Simulation summary

A C atom (in a molecule with no bond to the surface; bonded to O and Co; one of 6 alike) of intact adsorbed dicobalt hexacarbonyl tert-butylacetylene on amorphous SiO₂ surface with Si-CH₃ species at an areal density of 4.1 nm⁻² (coverage 0.69 per nm²) was studied in PBEsol ΔSCF on r2SCAN+rVV10 geometries (remark: not checked against measurements; one small patch, and a learned potential made the glass; less sure, as electrons probably drifted into a level that the hole pulls down), where its core-level C 1s binding-energy shift (relative to C bonded to O and Co in gaseous CCTBA, a mean over 6 such atoms) equals -0.95 eV.
Within HSE06 on r2SCAN geometries, a Ga atom (bonded to 5 O; 3.41 Å from the defect) at an O vacancy (charge +2; the missing O was bonded to 1 In and 2 Ga; nearest metals In at 1.9 Å, Ga at 2.2 Å, Ga at 2.7 Å, Ga at 3.4 Å and Ga at 3.5 Å) in amorphous In-Ga-Zn oxide (In:Ga:Zn = 3:2:1) (remark: such values missed their lab check; a learned potential made the glass; includes a lasting rearrangement of the glass) is found to have a NQCC C_Q for Ga-71 of -20.1 MHz.
Within PBE0-D3(BJ)//ωB97X-D3(BJ), Pd(OH)(Me-amd) + e⁻ → Pd(OH)⁻ + Me-amd (gas-phase DEA) (Me-amd: N,N'-dimethylacetamidinato) (remark: not checked against measurements) is found to have an E_th (thermochemical, 0 K) of 1.48 eV.
Within r2SCAN on HSE06 geometries, a vacancy on the indium sublattice next to hafnium on the indium site in bixbyite indium oxide (charge -1, spin 1/2, on the In site with 6 O at a mean 2.18 Å and the In site with 6 O at a mean 2.19 Å, about C1 symmetry, nucleus: In with 6 O at 2.12 to 2.22 Å, 2.16 Å from the atom with the most spin) (remark: this charge is never the stable one; the isotropic part lacks core polarization) is found to have an A_iso(¹¹⁵In) of -127 MHz and an anisotropic ¹¹⁵In hyperfine interaction constant b (A∥ = a + 2b) of -2.20 MHz.
Within r2SCAN molecular dynamics, one impact of a neutral 5 eV F atom on Si(100)-(2×1), with one F on each dimer atom (incident along the normal, aimed at a point 0.1 Å from the highest Si atom, on a line that passes 0.59 Å from F 1.5 Å above the top and 0.10 Å from Si at the top, slab at 0 K, at the moment of the greatest force on the projectile) (remark: one trajectory, not a mean) is found to have an instantaneous force on the projectile of 11.6 eV/Å, a distance between the projectile and the nearest Si atom of 1.40 Å and a projectile position along the inward surface normal, with the highest host atom as zero of -1.59 Å.
wurtzite GaN with Sr on 4.17% of the cation sites and Ge on 4.17% of the cation sites (stress-free, one quasi-random Ga44Sr2Ge2N48 cell, single domain) was studied in r2SCAN+rVV10 (remark: not checked against measurements), where its piezoelectric constant e33 equals 0.77 C/m2, its piezoelectric constant e31 equals -0.40 C/m2, its piezoelectric constant e15 equals -0.33 C/m2 and its clamped-film piezoelectric coefficient e31,f equals -0.62 C/m2.
A Zn atom (neighbours O at 1.91, 1.95 and 2.07 Å; H at 1.65 Å; nearest metal Zn at 2.72 Å; 1.65 Å from the defect) at an O vacancy with one H 2.8 Å away (charge -1; as H on metal; the missing O was bonded to 2 In, 1 Ga and 1 Zn; the metals nearest to the vacant site are In at 1.5 Å, In at 2.1 Å, Zn at 2.2 Å, Ga at 2.2 Å and Ga at 3.4 Å) in amorphous mixed oxide of indium, gallium and zinc in the atomic proportions 3:1:2 was studied in LAK ΔSCF on r2SCAN geometries (remark: not checked against measurements; a learned potential made the glass; metals trap two of the electrons, and in HSE06 such forms are almost never as stable as charge +1; without the cell's charged background, about 0.2 eV higher per unit of positive charge), where its Zn 2p chemical shift in binding energy, referenced to the average of all Zn sites in the defect-free film equals -0.48 eV.
gaseous ReI5 (name: rhenium pentaiodide) was studied in binary-encounter-Bethe (BEB) theory on G0W0 levels//ωB97X-D3(BJ) (remark: not checked against measurements), where its peak electron-impact TICS equals 34.9 Å² and its E(σ_max) for electron-impact ionization equals 52 eV.
Within r²SCAN, InAlP₂:Se (space group P-4m2) with Se substituting 6.25% of P, [Se_P] = 1.4×10²¹ cm⁻³ (ordered alloy, periodic array of neutral dopants, at the undoped r2SCAN lattice, no spin-orbit coupling) (remark: the same calculation in HSE06 missed its lab check; the sampled k-points may miss some valleys) is found to have a height of the Fermi level above the valence band top of 2.312 eV, an optical effective mass of electrons m*_opt of 0.439 mₑ and a bare free-carrier plasmon energy of 2.07 eV.
Ruddlesden-Popper Sr5Ti4O13 with 1 Hf for Ti in 2 formula units (stress-free, space group C2, the ideal Ruddlesden-Popper cell's axes a ≤ b, single domain at 0 K and fixed strain) was studied in DFT-LDA (remark: the same calculation in r2SCAN+rVV10 missed its lab check; a very soft mode makes the permittivity uncertain along one axis; functionals disagree on whether it's polar), where its smallest principal value of the zero-frequency dielectric tensor equals 47.1, its median eigenvalue of the static permittivity tensor ε_s equals 220 and its static dielectric constant ε_s (largest principal component) equals 231.
the reaction N2H4* → NH2NH* + H* on Mo(321) precovered with 3.0 (CH3)3CN per nm² (1.67 nm² cell) was studied in rev-vdW-DF2 (remark: this method missed its lab check on clean surfaces' barriers; the layer rearranges into a lower form than its reference; the layer has a lower arrangement that the search missed; the search may have missed a lower arrangement of the layer), where its E_a of the reverse step, with the products adsorbed apart as the reference equals 1.72 eV.
Within r2SCAN ΔSCF, a vacancy on the oxygen sublattice next to zinc on the gallium site in monoclinic gallium oxide (charge -1, on the O site with 3 Ga at 1.84 to 1.94 Å and the Ga site with 6 O at 1.94 to 2.07 Å, atom: Ga with 3 O at 1.89 to 1.94 Å and 1 Ga at 2.49 Å, 1.6 Å from the defect) (remark: such values missed their lab check, which had only other elements) is found to have a Ga 2p XPS chemical shift vs. the equivalent site in the defect-free crystal of -0.68 eV, a Ga 2p core-level binding energy shift relative to the average over Ga sites in the perfect crystal of -0.64 eV, an initial-state Ga 2p binding-energy shift with respect to the corresponding site in the pristine crystal of -0.22 eV and a final-state term of the Ga 2p CLS (referenced to the equivalent site in the defect-free bulk) of -0.46 eV.
Interstitial hydrogen next to silicon on the hafnium site in ferroelectric orthorhombic hafnium oxide (charge 0, spin 1/2, about C1 symmetry, nucleus: Hf with 7 O at 2.09 to 2.28 Å, 3.29 Å from the atom with the most spin) was studied in r2SCAN on HSE06 geometries (remark: this charge is never the stable one; the electron may be partly the host's own), where its local spin population from Voronoi analysis equals 0.004 electrons.
Within DD-PBE0 on HSE06 geometries, Li on Al's site next to Sc on Al's site in wurtzite AlN [P63mc] (charge 0, spin 1, about Cs symmetry, nucleus: N with 2 Al at 1.83 Å, 1 Li at 1.96 Å and 1 Sc at 2.02 Å, 3.17 Å from the atom with the most spin) is found to have a ¹⁴N Fermi contact hyperfine constant of 5.92 MHz, an axial part b of the ¹⁴N hyperfine interaction (A∥ = a_iso + 2b) of 3.91 MHz, a ¹⁴N nuclear quadrupole coupling constant of -1.43 MHz and a local spin population from Voronoi analysis of 0.178 electrons.
the gas-phase protolysis PtF6 + CH3C(O)OH → Pt(CH3C(O)O)F5 + HF was studied in transition-state theory with Eckart tunneling on PBE0-D3(BJ)//ωB97X-D3(BJ) (remark: the same calculation in ωB97M-V missed its lab check on rates; overstated, as the saddle lies below the reactants; strong spin-orbit coupling is left out), where its log₁₀ of the second-order rate constant (cm³ molecule⁻¹ s⁻¹) in the infinite-pressure limit at 100 °C equals -14.7, its log₁₀ of the second-order rate constant (cm³ molecule⁻¹ s⁻¹) in the infinite-pressure limit at 200 °C equals -14.2, its log₁₀ of the second-order rate constant (cm³ molecule⁻¹ s⁻¹) in the infinite-pressure limit at 300 °C equals -13.9 and its log₁₀ of the second-order rate constant (cm³ molecule⁻¹ s⁻¹) in the infinite-pressure limit at 400 °C equals -13.6.
Within r2SCAN+rVV10, a shorted MFM stack of RuAl(110)/o-Hf₀.₅Zr₀.₅O₂(001) (Pca21)/RuAl(110) (8 cation planes thick, ordered alloy, CsCl-type RuAl strained to fit the film, abrupt single-domain model, polarization counted from cubic fluorite, with 1/2 H added for each outermost cation at its top interface) (remark: not checked against measurements) is found to have a polarisation-induced change in mean electron barrier Δφ_n (both interfaces, up state minus down state) of 0.18 eV, an up-polarity energy with respect to down polarity of 0.05 J m⁻² and a top-electrode bias that makes the up and down polarization states degenerate, to first order of -0.04 V.
an excess Ni atom in non-crystalline As₂Se₃ (Fermi level at mid-gap) was studied in r2SCAN+rVV10 on r2SCAN geometries (remark: the same calculation in r2SCAN missed its lab check; a learned potential made the glass; the guest binds to a flaw of the glass in some cells), where its lowest-energy charge state equals 0.00 e.
Zinc on the aluminum site next to carbon on the oxygen site in alpha-alumina (charge +2, spin 1/2, about C1 symmetry, nucleus: Zn with 3 O at 1.85 to 2.13 Å and 1 C at 2.11 Å, part of the defect, 2.11 Å from the atom with the most spin) was studied in HSE (remark: the isotropic part lacks core polarization), where its a_iso(⁶⁷Zn) equals 48.0 MHz and its ⁶⁷Zn dipolar hyperfine coupling T (A∥ = a_iso + 2T) equals 4.90 MHz.
P substituting for Sc at the coincidence interface of Al3Sc(111) with Ru(0001) (most stable site, one solute atom per 0.87 nm², matched at 3:13 surface cells, rotated by 16.1°, Ru strained by 2.7% and 2.7%) was studied in r²SCAN (remark: an idealized interface, with no sites tried inside the Ru), where its shortest P-Ru distance from the solute equals 2.23 Å, its shortest P-Al distance from the solute equals 2.42 Å, its net atomic charge of the P solute (Bader) equals -1.18 e and its volume of the Voronoi polyhedron around the P solute equals 14.7 Å3.
Germanium on the sulfur site in rock-salt lead sulfide was studied in r2SCAN+rVV10, where its Bader charge on Ge for defect charge state q = -1 equals -0.74 e and its Bader charge on Ge for defect charge state q = -2 equals -0.88 e.
Phosphorus on the silicon site next to carbon on the nitrogen site in sinoite (disilicon dinitride oxide) (charge -1, spin 1/2, about C1 symmetry, nucleus: P with 1 C at 1.71 Å, 1 O at 1.74 Å and 2 N at 1.74 to 1.86 Å, part of the defect and with the most spin) was studied in PBEsol on HSE06 geometries (remark: this charge is never the stable one), where its local spin population from Voronoi analysis equals 0.421 electrons.
Within ωB97X-D3(BJ), the TS of the protolysis Si(OCH₃)₄(g) + PH₃(g) → CH₃OSi(OCH₃)(PH₂)OCH₃(g) + CH₃OH(g) (singlet path) is found to have a d(Si–O) of the breaking bond of 1.79 Å, a bond order (Mayer) of the Si–O bond undergoing cleavage of 0.75, a d(H–P) of the breaking bond of 1.97 Å, a bond order (Mayer) of the H–P bond undergoing cleavage of 0.34, a length of the developing silicon–phosphorus bond of 2.80 Å and a Mayer bond order of the forming Si-P bond of 0.49.
Within r²SCAN, a Zn atom (neighbours O at 1.94, 1.98 and 2.14 Å; H at 1.62 Å; nearest metal Zn at 2.93 Å; 1.62 Å from the defect) at an O vacancy holding one H (charge -1; as H on metal; the missing O was bonded to 1 Ga and 2 Zn; nearest metals Ga at 1.6 Å, Zn at 1.7 Å, Zn at 2.3 Å, Zn at 3.1 Å and Zn at 3.2 Å) in amorphous mixed oxide of indium, gallium and zinc in the atomic proportions 1:1:4 (remark: not checked against measurements; a learned potential made the glass; metals trap two of the electrons, and in HSE06 such forms are almost never as stable as charge +1; without the cell's charged background, about 0.2 eV higher per unit of positive charge; with the core hole its sign may differ) is found to have an initial-state contribution to the Zn 1s binding energy shift from the average over Zn atoms in the defect-free film of 0.50 eV and a Zn 1s binding energy shift without final-state effects, relative to the same atom in the absence of the defect of 0.38 eV.
The band of the skeletal bend at Ru bonded to C and 9 Ru (mixed with the skeletal bend at CH2 bonded to C and three Ru; antisymmetric Ru-C stretch of CH2 bonded to C and three Ru; one mode per cell) at the reacting site before the step ZnEt* → Zn* + Et* (earlier: ZnEt2 dissociates at its bond to Et) on clean (0001) surface of ruthenium (1.0 nm² cell) was studied in GGA-PBEsol (remark: such values missed their lab check in r2SCAN+rVV10), where its band position (harmonic approximation) equals 332 cm⁻¹.